HSE06 (relaxed in HSE06) gives interstitial H in amorphous InGaZnO4 of low density (5.24 g/cm³) (168-atom sample no. 4) (remark: a learned potential made the glass; the activation energy is too high, to judge by measurements) a long-range migration enthalpy E$_m$ from the ground-state site, q = +1 of 1.34 eV.